Simulation summary

compound, space group, theory, calculated smallest direct gap [eV]
InN3Sc2, "P-3m1, no. 164", PBEsol, 2.058